Within r2SCAN, BiSc$_3$(BO$_3$)$_4$ (C2/c) is found to have a magnetic moment per atom of 0.00 μB per atom. Within r2SCANh, CaCu$_8$Cd$_{15}$In$_7$BS$_{32}$ (P1) is found to have a calculated electronic band gap of 1.36 eV. Within r2SCAN, Pr$_2$CoRu$_3$Si$_4$ (P$\bar{4}$m2) is found to have a bulk modulus of 136 GPa. Within r2SCAN, the (201) surface of NaCu$_4$Zn$_5$Sn$_2$ (P4/mbm) is found to have a surface energy of 0.80 J/m^2. Within r2SCAN+rVV10, the (11$\bar{2}$) surface of Hg$_2$ScIn$_3$Sn$_2$S$_{12}$ (C2/m) is found to have a surface energy of 0.50 J/m^2. The (11$\bar{2}$0) surface of ZnSnP$_2$ (P31m) was studied in r2SCAN+rVV10, where its surface energy equals 0.76 J/m^2. Ba$_6$Ca$_2$La$_6$AgW$_6$O$_{36}$ (P$\bar{1}$) was studied in r2SCAN+U+rVV10, where its volume equals 14.0 Å³ per atom. Within r2SCAN, LaThPd$_2$As$_2$O$_2$ (P4mm) is found to have a calculated density of 8.85 g/cc, an E$_{compound}$ − E$_{competing}$ phases of 97 meV atom⁻¹, a cohesive energy E$_c$ of 5.79 eV atom⁻¹ and a total density of states (TDOS) at E$_F$ of 0.59 per eV per atom. Na2ZnP2O7 (P42/mnm) was studied in r2SCAN, where its magnetic moment per atom equals 0.00 μB per atom. Within r2SCAN, Ti3Au4C2 (P-3m1) is found to have a calculated density of 12.23 g/cc, an E$_{compound}$ − E$_{competing}$ phases of 0 meV atom⁻¹, a cohesive energy E$_c$ of 5.38 eV atom⁻¹ and a total density of states (TDOS) at E$_F$ of 0.32 per eV per atom. Within r2SCAN, Li$_2$C$_2$ (Immm) is found to have a calculated density of 1.35 g/cc, an E$_{compound}$ − E$_{competing}$ phases of 11 meV atom⁻¹ and a cohesive energy E$_c$ of 4.67 eV atom⁻¹. In experiments on Li2C2 (Immm), the density is 1.3 g/cm³ (orthorhombic). Within PBEsol, CsPtCu$_5$P$_2$ (P4/mmm) is found to have a volume of 17.7 Å³ per atom. Within PBE0, NiAl2GeO6 (R3) (remark: the magnetic order is undecided) is found to have a maximum local magnetic moment of 1.70 μB, a μ$_{0M}$ of 0.00 T and a min(E$_{non}$-FM) − E$_{FM}$ of 0.0 meV per magnetic atom. Within r2SCAN, the (10$\bar{1}$7) surface of Hf$_3$BN (R$\bar{3}$m) is found to have a surface energy of 2.18 J/m^2. Within r2SCAN+rVV10, BaLa$_2$O$_4$ (Fd$\bar{3}$m) is found to have a ΔE$_f$ of -3.44 eV atom⁻¹. Within r2SCAN, Sr$_3$Ag$_2$Ga$_9$ (Immm) is found to have a calculated density of 6.30 g/cc, an E$_{compound}$ − E$_{competing}$ phases of 41 meV atom⁻¹, a cohesive energy E$_c$ of 3.03 eV atom⁻¹ and a total density of states (TDOS) at E$_F$ of 0.22 per eV per atom. Cs$_{10}$Ge$_4$Te$_3$ (P$\bar{4}$2m) was studied in HSE06, where its calculated electronic band gap equals 1.65 eV. Within the study of adsorption in HSE06+D4 (starting from r2SCAN's structures), the (100) surface of PbBiCu$_3$O$_4$ (P2/c) (slab: large) is found to have a HSE06-D4 adsorption energy of CO of -0.35 eV. Within r2SCAN+rVV10, LiLa2FeO6 (R-3) is found to have a bulk modulus of 138 GPa. Within r2SCAN, the (0001) surface of Y$_2$Hf$_2$N$_3$F$_2$ (R$\bar{3}$m) is found to have an electron work function of 3.13 eV. Within r2SCAN, ordered Hf$_{0.5}$Zr$_{0.5}$Ni$_3$ (P6$_3$/mmc) is found to have a calculated density of 10.17 g/cc, an E$_{compound}$ − E$_{competing}$ phases of 5 meV atom⁻¹, a cohesive energy E$_c$ of 5.46 eV atom⁻¹ and a total density of states (TDOS) at E$_F$ of 0.16 per eV per atom. Within r2SCAN, Hf2MnPb2 (I4/mmm) is found to have a ΔE$_f$ of 0.03 eV atom⁻¹. Within r2SCAN, PbZn$_2$GeO$_6$ (R3) is found to have a calculated density of 7.66 g/cc, an E$_{compound}$ − E$_{competing}$ phases of 67 meV atom⁻¹ and a cohesive energy E$_c$ of 4.09 eV atom⁻¹. Within r2SCAN, Ni$_2$RuRe$_3$O$_{11}$F (Pmma) is found to have a bulk modulus of 205 GPa.